Simulation summary

Formula	Space group	Case	Method	Remark	Result	experiment
Ba3GaAlSn2	Imm2	-	hybrid DFT (HSE06)	-	softest optical mode frequency at q = 0 (negative if unstable) 45.96 1/cm	-
Co₂Cu₃Al₃	Pmmm, #47	-	DFT (r2SCAN)	doubtful	softest optical mode frequency at q = 0 (negative if unstable) 106.2 1/cm	-
CrRuP	Pnma	+0.8% biaxial strain in the (001) plane	DFT (r2SCAN)	-	d_max from Cr to its first coordination shell 3.290 angstrom; perpendicular strain ε_⊥ along the (001) normal -0.484 %	-
PdRu7Ge4	P-3m1	-	DFT-PBEsol	-	D_calc 11.15 g/cm3; average distance from each atom to its closest neighbor 2.549 angstrom; unit-cell edge length a 4.228 angstrom; lattice constant c 10.62 angstrom; d_avg (Ru site to first-shell neighbours) 2.732 angstrom	-
orthorhombic CaVO₃	Pnma, #62	-	DFT (r2SCAN)	-	Debye temperature from elastic constants 766.0 K	Debye temperature = 368 K
LiYRhSb	F4̄3m, #216	-	SevenNet-0 (machine-learned potential)	-	mean atomic volume 18.5 Å³ per atom	-
BaSr2AlO4F	I4/mcm	-	hybrid DFT (HSE06)	-	theoretical E_g^dir 6.205 eV; m_h* (harmonic average over directions) 1.814 mₑ	-
Li7NbO6	R3	+2% biaxial strain in the (11-20) plane, other dimensions held	DFT (r2SCAN)	-	average distance from each atom to its closest neighbor 1.938 angstrom; shortest center-to-vertex distance in the O coordination polyhedron 1.877 angstrom; d_max from O to its first coordination shell 2.104 angstrom	-
VMnIrRh	Pmmm	-	DFT-PBEsol	doubtful	mean atomic volume 12.9 Å³ per atom	-
C₂F₄	P2₁/c, #14	at 2 GPa	r²SCAN+D4	-	theoretical E_g^dir 5.637 eV	-
Hf₂SnS₅Se	P3m1, #156	-	DFT (LDA)	-	m_h* (harmonic average over directions) 0.272 mₑ	-
SrNi₂In₂	C2/m, #12	-	DFT-PBEsol	-	enthalpy of formation -0.27 eV atom⁻¹	-
ScAgNiGa	F-43m	-	revTPSS	doubtful: it includes the strain energy of another functional's geometry	total-energy difference E − E_P63mc 34.59 meV per atom	-
Cs2RbRhO6	Fm-3m	+2% biaxial strain in the (001) plane	SevenNet-0 (machine-learned potential)	-	E_strain 2.334 meV per atom; average in-plane stress (tensile positive) 0.826 GPa	-
ScZr2In3	Cmmm	-2.4% biaxial strain in the (010) plane	DFT (r2SCAN)	-	d_max from Sc to its first coordination shell 3.164 angstrom; perpendicular strain ε_⊥ along the (010) normal 2.215 %	-
InMn₄NiSe₈	F4̄3m, #216	-	HSE12	doubtful	theoretical VBM–CBM gap 0.00 eV	-
TaAl₅	R32, #155	-	LAK	doubtful: it includes the strain energy of another functional's geometry	enthalpy of formation -0.21 eV atom⁻¹	-
CoPtCuAl₅	P4mm, #99	-	DFT (r2SCAN)	-	total magnetic moment per atom 0.10 μ_B/atom	-
HfTaTi₂O₈	C2/m, #12	-	MS-B86bl	-	total magnetic moment per atom 0.08 μ_B/atom	-
YScNb₃C₄	Cm, #8	-2.4% biaxial strain in the (001) plane	hybrid DFT (HSE06)	-	N(E) within ~0.2 eV of E_F 0.236 states/eV per atom; E_strain 23.65 meV per atom; average in-plane stress (tensile positive) -12.26 GPa	-
In₈P₃Sb₅	Cm, #8	Cm order with 54% unlike pairs	DFT-PBEsol	-	mean atomic volume 30.9 Å³ per atom	-
CoNi₅O₈	F4̄3m, #216	+2% biaxial strain in the (111) plane, other dimensions held	DFT-PBEsol	-	average in-plane stress (tensile positive) 11.81 GPa	-
Sc₂CuAl₃	P3m1, #156	-	PET-OMAD-S (machine-learned potential)	-	C44 67.44 GPa; ν_H 0.221; polycrystalline longitudinal sound velocity 6.464 km/s; transverse elastic wave velocity in the polycrystal 3.870 km/s; Debye temperature from elastic constants 491.8 K	-
V₂Pt₆B	Fm3̄m, #225	-	DFT-PBEsol	-	compression modulus 248 GPa	-